{"formula": "monoclinic HfO2", "sg": "P21/c", "case": "Nb on Hf's site next to Zr on Hf's site, charge 0, spin 1/2, about C1 symmetry, nucleus: O with 1 Nb at 2.00 Å and 2 Hf at 2.07 to 2.13 Å, 2.0 Å from the atom with the most spin", "xc": "r2SCAN on HSE06 geometries", "Voronoi spin population of the atom [electrons]": 0.028}
{"formula": "clean InP(001)-2×4 with heterodimers", "case": "reaction GeH4(g) → GeH3* + H* (dissociative adsorption; GeH3 goes to the In atom and H to the P atom) at the two atoms of one dimer (bare In and bare P), 2.77 nm² cell", "xc": "rev-vdW-DF2//r2SCAN+rVV10", "remark": "not checked against measurements", "reactant adsorption energy (negative if bound) [eV]": -0.29, "reaction energy relative to the separated reactants [eV]": -0.76}
{"formula": "periclase (MgO)", "case": "(Li_Mg–Ga_Mg) defect complex, charge +1, spin 1/2, about Cs symmetry, nucleus: O with 1 Ga at 1.99 Å, 4 Mg at 2.08 to 2.18 Å and 1 Li at 2.18 Å, 3.0 Å from the atom with the most spin, mean of 2 alike", "xc": "PBEsol on HSE06 geometries", "remark": "HSE06, which gave the structure, may spread the hole too far", "¹⁷O hyperfine coupling (Axx + Ayy + Azz)/3 [MHz]": -0.41, "uniaxial hyperfine constant b of the oxygen-17 nucleus (A∥ = a + 2b) [MHz]": -3.32, "quadrupolar coupling constant χ of oxygen-17 [MHz]": -2.85, "Voronoi spin population of the atom [electrons]": 0.020}
{"formula": "O vacancy near the HfO₂/SiO₂/Si₀.₇₅Ge₀.₂₅(001) interface (Si₀.₇₅Ge₀.₂₅ strained to Si)", "case": "1.2 Å into the amorphous SiO2 from interface 1, the upper (001) face of Si0.75Ge0.25 against SiO2, total charge 0, reaction: Si-Si + HF → Si-F + H-Si", "xc": "RPBE + transition-state theory with a kT/h prefactor", "remark": "one path at one site in one model; may include a change elsewhere in the stack; not checked against measurements", "log10 of the ZPE-corrected forward rate constant in s⁻¹ at 125 °C": -0.5, "log10 of the ZPE-corrected forward rate constant in s⁻¹ at 400 °C": 5.2, "log10 of the reverse-reaction rate per second with zero-point vibrational energy correction, 125 °C": -18.7, "log10 of the reverse-reaction rate per second with zero-point vibrational energy correction, 400 °C": -5.5}
{"formula": "reaction NiCp(NO)* + O* → Ni(NO)* + cyclo[CH(O)CHCHCHCH]* on Ni(111)", "xc": "harmonic transition-state theory on r2SCAN+rVV10//rev-vdW-DF2", "remark": "the same calculation in rev-vdW-DF2 missed its lab check on barriers; the barrier may be too low, as DFT didn't follow the whole path; only an estimate, as no saddle converged", "common logarithm of the rate constant of the forward reaction in s⁻¹ per site, at 200 °C and unit coverages": -9.2, "common logarithm of the rate constant of the forward reaction in s⁻¹ per site, at 300 °C and unit coverages": -5.3, "common logarithm of the rate constant of the forward reaction in s⁻¹ per site, at 400 °C and unit coverages": -2.6}
{"formula": "a-Ga-Zn-O (cation ratio Ga:Zn = 2:1)", "case": "O atom (bonded to 1 Ga and 2 Zn; 2.89 Å from the defect) at an O vacancy (charge +2; the missing O was bonded to 3 Ga; nearest metals Ga at 2.7 Å, Ga at 2.7 Å, Ga at 3.3 Å, Zn at 3.3 Å and Ga at 3.3 Å)", "xc": "HSE06 on r2SCAN geometries", "remark": "such values missed their lab check; a learned potential made the glass", "NQCC C_Q for ¹⁷O [MHz]": 4.84}
{"formula": "amorphous In-Ga-Zn oxide (In:Ga:Zn = 10:1:1)", "case": "O atom (bonded to 3 In; 3.26 Å from the defect) at an O vacancy holding one H (charge +1; as H on metal; the missing O was bonded to 4 In; nearest metals In at 2.1 Å, In at 2.1 Å, In at 2.5 Å, In at 2.9 Å and Zn at 3.7 Å)", "xc": "LAK on r2SCAN geometries", "remark": "such values missed their lab check; a learned potential made the glass", "NQCC C_Q for ¹⁷O [MHz]": 4.14}
{"formula": "α-GaN", "case": "(Fᵢ–Li_Ga) defect complex, charge -1, atom: Li with 1 F at 1.75 Å, 3 N at 1.95 to 2.03 Å and 3 Ga at 2.66 to 2.72 Å, part of the defect", "xc": "r2SCAN ΔSCF", "remark": "such values missed their lab check, which had only other elements", "Li 1s XPS chemical shift vs. Li on the Ga site (q = -2) [eV]": 0.88, "Li 1s initial-state CLS vs. Li_Ga (q = -2) [eV]": 0.92, "final-state contribution to the Li 1s core-level shift relative to Li on the Ga site in charge state -2 [eV]": -0.04}